DFT-r2SCAN gives rhombohedral K2ZnGeF6 (R-3, No. 148) an effective mass of electrons in the (001) plane of 0.67 mₑ and an electron effective mass along c of 0.98 mₑ.
r2SCAN+U predicts that orthorhombic TlMnCl3 (Pnma, No. 62) has an electron effective mass along c of 0.99 mₑ, an electron effective mass along the a axis of 1.0 mₑ and a conduction-band effective mass along b of 1.0 mₑ.
r2SCAN+rVV10 gives trigonal ZrVAt6 (P-31m, No. 162) an effective mass of electrons in the (001) plane of 3.1 mₑ and an electron effective mass along c of 0.78 mₑ.
r2SCAN+U gives monoclinic Ba2Mn3(SeO3)6 (P2_1/c, No. 14) an electron effective mass along a direction 17° from [101] of 8.9 mₑ and a conduction-band effective mass along b of 23 mₑ.